compound & case & theory & remark & energy of the transition state relative to the gas-phase reactant [eV] \\
\hline
reaction MoO2(acac)2* → MoO(acac)2* + O* on Mo(110) precovered with 1.1 acac per nm² & 1.75 nm² cell, acac: acetylacetonate & optB88-vdW//rev-vdW-DF2 & the same calculation in rev-vdW-DF2 missed its lab check on clean surfaces' barriers; the saddle has no imaginary mode on a rigid slab; the search may have missed a lower arrangement of the layer & -5.82 \\
reaction chd* → cyclo[CH2CHCHCHCHCH]* + H* on Ru(0001) precovered with 3.1 Me-amd per nm² & 1.59 nm² cell, Me-amd: N,N'-dimethylacetamidinate, chd: 1,3-cyclohexadiene & r2SCAN+rVV10//rev-vdW-DF2 & the same calculation in rev-vdW-DF2 missed its lab check on clean surfaces' barriers; any barrier to entering the layer is left out & -0.31 \\